Calculated properties

Task: estimate the rev-vdW-DF2 result for an ordered monolayer of C6H6O (R-OH → RO* + H*, R = phenyl, H* on a surface anion) on bare AlN(10-10) (3.24 molecules per nm², 1 per cell) (remark: this kind of calculation missed its lab check; such tilts were far too large).
Answer: tail-group tilt (from surface normal) 58 deg

Q: What does binary-encounter-Bethe (BEB) theory on G0W0 levels//ωB97X-D3(BJ) give for gaseous CrO2H(OiPr) (name: hydrido(isopropoxo)dioxochromium) (remark: not checked against measurements)?
A: The total ionisation cross section σ_ion for 100 eV electrons is 16.4 Å², the total ionisation cross section σ_ion for 200 eV electrons is 13.9 Å², the total ionisation cross section σ_ion for 500 eV electrons is 8.56 Å² and the total ionisation cross section σ_ion for 1000 eV electrons is 5.30 Å².

Q: What does HSE06 on r2SCAN geometries give for an O atom (bonded to 3 In; to 4 In without the defect; 3.11 Å from the defect) at interstitial H (charge -1; as a hydroxyl; nearest metals Zn at 2.5 Å, In at 2.7 Å, In at 2.9 Å, In at 2.9 Å and In at 3.1 Å) in amorphous In-Zn oxide (In:Zn = 5:1) (remark: such values missed their lab check; a learned potential made the glass; it may ionize in a larger cell; metals trap two of the electrons, and in HSE06 such forms are almost never as stable as charge +1; includes a lasting rearrangement of the glass)?
A: The ¹⁷O QCC (C_Q) is 3.48 MHz.

Q: What does r2SCAN+rVV10 give for the band of the Ru-C stretch of CH2 bonded to C and Ru (mixed with the skeletal bend at C bonded to three C and Ru; 2 modes per cell) at the reacting site after the step O-H* + Ru(EtCp)(dmpd) → O-Ru(dmpd)* + EtCpH (dmpd = 2,4-dimethylpentadienyl) on α-cristobalite SiO₂(101) slab bearing 4.9 single silanols (≡Si-OH) per square nanometer of surface (A_cell = 1.6 nm²) (remark: such values missed their lab check in r2SCAN+rVV10; the product may have lower forms)?
A: The lowest harmonic frequency in the band is 483 cm^-1 and the harmonic wavenumber of the highest mode in the band is 488 cm^-1.

Task: estimate the PBEsol on r2SCAN geometries result for Hf diffusing by the vacancy mechanism in Mo₂C (Pbcn, No. 60) (on the Mo site, paired with a V_Mo, axes a < c < b) (remark: the same calculation in r2SCAN missed its lab check).
Answer: Q at fixed vacancy concentration 2.73 eV

Q: What does PBEsol give for the band of the S-H stretch of hydrogen-bonded SH2 bonded to Zn (the higher in wavenumber of 2 such; one mode per cell) at the reacting site before the step S-H* + MoO2Cl2 → S-MoO2Cl* + HCl on zinc-blende ZnS(110) slab bearing two intact H₂S, one SH and one H for every three surface Zn atoms (A_cell = 1.2 nm²)?
A: The ⟨d⟩ of the stretching bonds is 1.404 Å.

Q: What does r2SCAN with HSE06 band edges give for Pb substituting for Al (Pb_Al) in YAl₃N₄ (Cm, No. 8) (ordered alloy, Wyckoff position 2a, neighbors: 4 N, mean distance 1.96 Å, optimal growth conditions for incorporation on this site, element-referenced chemical potentials Pb: 0 eV, Al: -2.23 eV) (remark: the host itself is unstable; the chemical potentials are unsure; not checked against measurements)?
A: The formation energy E_f of the defect with charge +1 for a Fermi level at the top of the valence band is 0.58 eV, the formation energy E_f of the defect with charge 0 for a Fermi level at the top of the valence band is 2.54 eV, the formation energy E_f of the defect with charge -1 for a Fermi level at the top of the valence band is 4.58 eV, the formation energy E_f of the defect with charge -2 for a Fermi level at the top of the valence band is 8.24 eV and the formation energy with the Fermi level at midgap is 2.43 eV.

Q: What does rev-vdW-DF2 give for adsorbed Al(iPr-amd)(C₂H₅)₂ on NiAl(100) with Al termination (iPr-amd: N,N'-diisopropylacetamidinate) (remark: this method missed its lab check on binding energies; a bond is so stretched that an adsorbate may be little more than its pieces)?
A: The free energy of adsorption with harmonic vibrational contributions at 200 °C and 10 Pa is -0.44 eV, the free energy of adsorption with harmonic vibrational contributions at 300 °C and 10 Pa is -0.07 eV and the free energy of adsorption with harmonic vibrational contributions at 400 °C and 10 Pa is 0.30 eV.

Task: estimate the RPBE//rev-vdW-DF2 result for the elementary step NiCl₂* → NiCl* + Cl* on NiSi(111) (Ni/Si termination, N(CH₃)₂ precoverage 3.5 nm⁻²) (lateral cell area: 1.16 nm²) (remark: the layer rearranges into a higher form than its reference, and a lower one may exist).
Answer: activation energy of the reverse reaction from the separately adsorbed products 1.53 eV, transition-state level on the energy profile, with the gas-phase reactant as zero -1.09 eV and ΔΔE_TS (covered − clean, each vs. gas phase) 1.67 eV

Q: What does PBEsol give for the band of the symmetric Si-C stretch of CH3 bonded to Si (one mode per cell) at the reacting site after the step SiMe2(NMe2)2 → SiMe2(NMe2)* + NMe2* on pristine (0001) facet of alpha-Al₂O₃ (A_cell = 1.4 nm²) (remark: not checked against measurements; other bonds also changed, which the equation doesn't show; the product may have lower forms)?
A: The per-cell infrared absorption intensity for light polarized normal to the surface is 12 km/mol.

Q: What does r2SCAN give for a missing Hf atom (V_Hf) in HfZrO₄ (Pc, No. 7) (net spin moment: 1 μB for charge -1, 0 μB for charge -2) (remark: such values missed their lab check)?
A: The E_rel (q = -1, from the q = -2 geometry) is 1.00 eV, the electron–phonon coupling strength (Huang–Rhys factor) in charge state -1, from the geometry of charge state -2 is 24, the effective vibrational quantum ħΩ at charge -1 along the generalized coordinate Q between charge states -1 and -2 is 35 meV, the E_rel (q = -2, from the q = -1 geometry) is 1.44 eV, the electron–phonon coupling strength (Huang–Rhys factor) in charge state -2, from the geometry of charge state -1 is 33 and the effective vibrational quantum ħΩ at charge -2 along the generalized coordinate Q between charge states -1 and -2 is 38 meV.

Q: What does RPBE//rev-vdW-DF2 give for the decomposition of SiH₃N(CH₃)₂* into SiH₂N(CH₃)₂* and H* over Si-terminated C54 TiSi₂(111) with CH₃ preadsorbed at 8.8 × 10¹⁴ cm⁻² (lateral cell area: 1.36 nm²) (remark: the barrier may be far too high, as the path may not begin at the reactant's lowest pose; the surface itself rearranges; the layer rearranges into a higher form than its reference, and a lower one may exist; may include a further rebuilding of the surface; it binds differently on the clean surface)?
A: The ΔΔE_TS (covered − clean, each vs. gas phase) is 2.27 eV.

Q: What does r2SCAN+rVV10//rev-vdW-DF2 give for OH adsorbed on Mo(110) precovered with 2.9 (CH3)3CN per nm² (1.75 nm² cell) (remark: the same calculation in rev-vdW-DF2 missed its lab check on clean surfaces)?
A: The formation energy relative to H₂O(g) and H₂(g) is -1.47 eV.

Q: What does HSE06 ΔSCF give for an In atom (bonded to 5 O at 2.03 to 2.15 Å; 2.8 Å from the defect's centre; 4.7 Å into the amorphous InGaZnO4 from the interface) at interstitial H (charge +1; 5.8 Å into the amorphous InGaZnO4 from the interface) in a stack of non-crystalline HfO₂ layer over a non-crystalline InGaZnO₄ underlayer (remark: atoms' shifts narrowly missed their lab check; one small model of the interface)?
A: The In 3d CLS vs. mean BE inside defect-free a-InGaZnO₄ is 0.61 eV.

Q: What does r2SCAN+rVV10 give for a wurtzite-phase Al₀.₇₅Y₀.₂₅N (0001) layer between two grounded Co (0001) contacts (8 cation planes thick, ordered alloy with zigzag chains of the rarer cation, hcp Co strained to fit the film, abrupt single-domain model, at the interface that the polarization points toward) (remark: not checked against measurements)?
A: The out-of-plane separation Δz between the film's outermost cations and the electrode's terminating plane is 2.38 Å, the buckling of the first electrode layer is 0.52 Å, the areal Bader charge density of the nearer half of the electrode is -4.33 e/nm², the mean magnetic moment in the electrode's first plane is 1.82 μB, the Bader atomic charge averaged over the film's outermost N atoms is -2.25 e and the z(outermost N) − z(outermost cations) in the film (z pointing outward) is -0.20 Å.

Task: estimate the RPBE//rev-vdW-DF2 result for Al(N(CH3)2)I adsorbed on Al/Cu-terminated θ-CuAl2(101) (remark: the same calculation in rev-vdW-DF2 missed its lab check).
Answer: formation energy w.r.t. Al(s) + CH₄(g) + NH₃(g) + HI(g) + H₂(g) 0.47 eV

Task: estimate the r2SCAN+rVV10//rev-vdW-DF2 result for the surface reaction SiH₃CH₃_ad → SiH₂CH₃_ad + H_ad on Si-terminated WSi₂(112) (tetragonal phase) in the presence of 6.4 coadsorbed Br per nm² (lateral cell area: 1.24 nm²) (remark: the same calculation in rev-vdW-DF2 missed its lab check on clean surfaces' barriers; the surface itself rearranges; the layer has a lower arrangement that the search missed).
Answer: forward activation barrier from the adsorbed reactant 0.71 eV

Q: What does r2SCAN + T-matrix give for Ni in an interstitial position (Niᵢ) in InP (charge state +1, 1 unpaired electron) (remark: not checked against measurements; the defect's scattering is probably a little low; a charged defect's resonance can depend on the cell's size; leaves out scattering by the defect's spin or reorientation)?
A: The minimum resonant phonon-scattering frequency, sharp or broad, from the phase shifts δ(ω) is 2.8 THz.

Task: estimate the HSE06 result for Os substituting for Ti (Os_Ti) in rutile TiO₂ (P4₂/mnm, No. 136) (net spin moment: 1 μB for charge +3, 2 μB for charge +2) (remark: depends on the cell's size).
Answer: ΔQ (+3/+2) 1.66 amu^½ Å and largest shift in atomic position between the relaxed +3 and +2 charge states 0.07 Å

Q: What does r2SCAN+rVV10//rev-vdW-DF2 give for RuOF₄* → RuF₄* + O* on Ru(0001) already carrying 7.9 × 10¹⁴ NH/cm² (lateral cell area: 1.02 nm²) (remark: the same calculation in rev-vdW-DF2 missed its lab check on clean surfaces' barriers; the layer rearranges into a higher form than its reference, and a lower one may exist)?
A: The forward activation barrier from the adsorbed reactant is 0.66 eV, the transition-state level on the energy profile, with the gas-phase reactant as zero is -4.56 eV and the ΔΔE_TS (covered − clean, each vs. gas phase) is 0.82 eV.

Task: estimate the r2SCAN ΔSCF result for an O atom (neighbours In at 2.11 Å (which has 4 O), In at 2.16 Å (5 O), In at 2.30 Å (5 O), In at 2.42 Å (6 O)) in amorphous mixed oxide of indium, gallium and zinc in the atomic proportions 10:1:1 (sample 6, generated by quenching, no defect introduced) (remark: not checked against measurements; a learned potential made the glass).
Answer: O 1s core-level shift (CLS) from the mean O binding energy in the pristine film 0.42 eV

Task: estimate the ωB97M-V/SMD//B3LYP-D4 result for the aqueous oxidation of the Cd-Te bond of Cd(OH)(H2O)2-TeH (a cluster model of CdTe) by Br2 (3 further explicit waters, etchant at 1 mol/L, multistep oxidation) (remark: this method missed its lab check; rough, as its top isn't a saddle; the metal has fewer neighbors than in many solids, so may react far more easily than its film; the metal may hold too few waters; ωB97M-V's barriers on metals are below measured ones).
Answer: gas-phase electronic energy term in the Gibbs free energy barrier ΔG‡ at 25 °C -168.7 kJ mol⁻¹, continuum solvation contribution to ΔG‡ at 25 °C 103.9 kJ mol⁻¹, ZPE contribution to ΔG‡ at 25 °C 12.1 kJ mol⁻¹, thermal enthalpy term in the activation free energy at 25 °C -7.2 kJ mol⁻¹ and entropy term (-TΔS) of the free energy barrier at 25 °C 71.8 kJ mol⁻¹

Task: estimate the RPBE at r2SCAN's lattice result for the S-Zn pair (S_O–Zn_Ga) in monoclinic Ga₂O₃ (charge +3, at a 6-fold site of Ga and a 4-fold site of O, C1 but nearly Cs symmetry, local vibrational mode: the 2nd highest of 2, an asymmetric O-S-O stretch) (remark: its lab check passed, but had no case like this).
Answer: harmonic frequency 853 cm^-1

Task: estimate the PBEsol result for the band of the rock of NH2 bonded to Hf (one mode per cell) at the reacting site before the step N-HfCl(NH2)2* + NH3 → N-Hf(NH2)3* + HCl (earlier: HfCl4 binds at N-H and loses Cl as HCl, then NH3 replaces the grafted group's Cl with NH2, releasing HCl (twice)) on β-Si₃N₄(0001) surface terminated with 6.0 NH₂ and 6.0 NH per nm² (A_cell = 1.5 nm²) (remark: not checked against measurements; less sure, as it couples to atoms that were held).
Answer: per-cell infrared absorption intensity for light polarized normal to the surface 15 km/mol